formula	space group	system	functional	remark	result
N6 Ta5	P63/mcm, #193	Ag_i defect	PBEsol on r2SCAN geometries	not checked against measurements	solution energy of Ag relative to bulk Ag 4.51 eV
W	Im-3m, #229	foreign Si atom on the (110) crystal face, unreconstructed, with the step along [1-11], on the vicinal (5 4 -1) surface with terraces 11.6 Å wide, one Si per 8.2 Å of step, with Si in place of a top-layer W atom at the step's foot	GGA-PBEsol	converged only to about 0.04 eV	work function minus that of the bare surface 0.01 eV
bixbyite In2O3	Ia-3, #206	Bi_In defect, charge +1, spin 1/2, on the In site with 6 O at a mean 2.19 Å, about C2 symmetry, nucleus: In with 6 O at 2.11 to 2.26 Å, 3.44 Å from the atom with the most spin, mean of 2 alike	PBEsol on HSE06 geometries	-	e²Qq/h of ¹¹⁵In 150 MHz; site spin magnetisation (Voronoi-cell integration) 0.000 electrons
single Ru adatom at an Ta-decorated B step of Ru(0001) (triangular microfacet, Ta in every third edge site)	-	-	transition-state theory on PBEsol	the same calculation in r2SCAN+rVV10 missed its lab check on barriers; the added element's arrangement is assumed; the prefactor is assumed, and may be tenfold off	Γex per path for step descent at 25 °C 700 s⁻¹; Γex per path for step descent at 100 °C 63000 s⁻¹; Γex per path for step descent at 250 °C 1.1e+07 s⁻¹; Γex per path for step descent at 400 °C 1.8e+08 s⁻¹
amorphous Ga-Zn-O with Ga:Zn = 2:1	-	O atom (neighbours Zn at 1.86 Å (which has 3 O), Ga at 1.90 Å (4 O), Ga at 1.90 Å (4 O); 3.92 Å from the defect) at an O vacancy (charge +2; the missing O was bonded to 2 Ga and 1 Zn; nearest metals Ga at 2.0 Å, Ga at 2.3 Å, Zn at 2.5 Å, Ga at 3.1 Å and Ga at 3.4 Å)	r2SCAN ΔSCF	not checked against measurements; a learned potential made the glass; includes a lasting rearrangement of the glass; without the cell's charged background, about 0.2 eV higher per unit of positive charge	ΔBE(O 1s) relative to the O mean in the defect-free film 0.64 eV
gas-phase reaction SiH2(CH3)(N(CH3)2) + H2 → SiH3N(CH3)2 + CH4	-	-	ωB97X-D3(BJ)	-	Si–H internuclear separation for the new bond in the first-listed product 1.49 Å; Si-H Mayer BO (bond formed, product 1) 0.95; net atomic charge of Si in the first product by Hirshfeld partitioning 0.34 e; length of the newly formed H–C bond in the second product 1.10 Å; H–C Mayer bond order in the second product (new bond) 1.00
bare tetragonal SrTiO3(001), SrO-ended	-	ordered monolayer of the sulfonic acid C4H10O3S (R-SO3H → RSO3* + H*, R = butyl, H* on a surface anion), 4.95 molecules per nm², 3 per cell	optB88-vdW on rev-vdW-DF2 geometries	this kind of calculation missed its lab check; such changes were mostly too negative	surface-dipole contribution to the work function change on coating (vacuum-level step, no band bending) 1.97 eV
wet-etch step cleaving the Ge-H bond of GeH(SiH3)2-H (SiGe cluster model) with F⁻ and NH4⁺ in water	-	3 further explicit waters, etchant at 1 mol/L, its parts already together, direct path with no adduct	ωB97M-V/SMD//B3LYP-D4	this method missed its lab check	ΔE_elec of the reactant complex vs. separated reactants -24.2 kJ mol⁻¹; electronic energy of the transition state relative to the separated reactants (Ge-F forms, Ge-N forms, Ge-H breaks and H transfer) 105.1 kJ/mol; electronic energy of the exit-channel complex relative to the separated-reactant asymptote 17.3 kJ mol⁻¹